First-principles data

compound  space group  system  method  remark  result
Ti2AlC  P6_3/mmc  V_C–O complex, O next to 6 Ti  RPBE on rescaled r2SCAN geometries  not checked against measurements  binding energy E_b between the vacancy and the O interstitial (zero-point vibrations omitted, positive if binding is favourable) 2.71 eV; zero-point-corrected vacancy binding energy E_bind of interstitial O (ZPE from r2SCAN, positive when binding is favorable) 2.70 eV
Ti2N  P4_2/mnm  V_Ti–O complex, O next to 5 Ti and 2 N  r²SCAN  not checked against measurements  binding energy E_b between the vacancy and the O interstitial (zero-point vibrations omitted, positive if binding is favourable) 0.42 eV; E_b of interstitial O to the vacancy (with ZPE, E_b > 0 for attraction) 0.42 eV